{"compound": "TiZr3O8", "space_group": "C222", "method": "PBEsol", "mean Zr–neighbor distance (6 nearest neighbors) [Å]": 2.086}